Calculations on an ordered monolayer of the thiol C8H18S (R-SH → RS* + ½ H2, R = octyl) on clean Ni(111) single-crystal surface (Γ = 3.85 molecules nm⁻², 1/cell) with rev-vdW-DF2 (remark: this kind of calculation missed its lab check; such tilts were far too large) yield a chain tilt θ_t away from the perpendicular to the surface of 52 °.
With r2SCAN+rVV10, we obtain for the reaction Sn-O + HBr → Sn-Br + H-O of one molecule with one Sn-O bond in amorphous SnO2 network (state: product, site: one 2.23 Å bond selected for low TS energy, attacked Sn neighbours: 6 O, leaving O neighbours: 3 Sn, angles to the bond at O: 99°, 147°) (remark: a learned potential made the glass; other bonds change too; the molecule splits at another bond first) a Bader atomic charge Q of the attacked tin centre of 2.46 e, a net Bader charge on the departing O of -1.31 e, a partial charge (Bader) on the molecule's Br of -0.48 e and a Bader charge on the transferred H atom of 0.65 e.
Calculations on an O atom (bonded to 3 Ga; 3.30 Å from the defect) at an O vacancy holding one H (charge +1; as H on metal; the missing O was bonded to 1 In and 2 Ga; nearest metals Ga at 2.0 Å, In at 2.1 Å, Ga at 3.0 Å, Ga at 3.1 Å and Ga at 3.6 Å) in amorphous In-Ga oxide (In:Ga = 1:5) with LAK on r2SCAN geometries (remark: such values missed their lab check; a learned potential made the glass) yield a ¹⁷O quadrupolar coupling constant C_Q of 5.67 MHz.
With HSE06 ΔSCF on r2SCAN+rVV10 geometries, we obtain for a C atom (bonded to O, and to Zr of the surface) of intact adsorbed CO on bare, unpassivated (-111) surface of the monoclinic polymorph of ZrO2 (coverage = 0.75/nm2) (remark: its lab check passed, but had no case like this; less sure, as electrons probably drifted into a level that the hole pulls down) a C 1s binding energy (referenced to the vacuum level of the adsorbate-free surface, calibrated to one measured line) of 294.51 eV.
With rev-vdW-DF2, we obtain for a 3-atom In cluster on the β-Si3N4(10-10) surface with NH2 and NH groups at 4.5 and 4.5 per nm², respectively (without surface reaction) (remark: the same calculation in r2SCAN+rVV10 missed its lab check; may include a change of the surface itself; the flat form isn't level) a flat-lying to heaped or upright conversion energy of 0.17 eV.
With r2SCAN+rVV10//rev-vdW-DF2, we obtain for SiH3Cl on Si-precovered (13.7 nm⁻²), Si-terminated NbSi2(10-12) (surface cell area 1.53 nm²) (remark: the same calculation in rev-vdW-DF2 missed its lab check on clean surfaces; the layer has a lower arrangement that the search missed) an adsorption energy E_ads (negative = bound) of -0.38 eV.
Calculations on an O atom (bonded to 3 Ga; 2.91 Å from the defect) at an O vacancy holding one H (charge +1; as H on metal; the missing O was bonded to 2 Ga and 1 Zn; nearest metals Zn at 1.6 Å, Ga at 1.7 Å, Ga at 3.1 Å, Ga at 3.1 Å and Ga at 3.3 Å) in amorphous 1:4:1 indium-gallium-zinc oxide with LAK on r2SCAN geometries (remark: such values missed their lab check; a learned potential made the glass) yield a ¹⁷O quadrupolar coupling constant C_Q of 5.18 MHz.
Calculations on a Zn atom (bonded to 4 O; 2.54 Å from the defect) at interstitial H (charge -1; as a hydroxyl; nearest metals Zn at 2.5 Å, Ga at 2.5 Å, Zn at 2.5 Å, Ga at 2.6 Å and Ga at 3.0 Å) in amorphous Ga-Zn oxide (Ga:Zn = 1:1) with LAK on r2SCAN geometries (remark: such values missed their lab check; a learned potential made the glass; metals trap two of the electrons; includes a lasting rearrangement of the glass) yield an electric quadrupole interaction constant C_Q(⁶⁷Zn) of -23.9 MHz.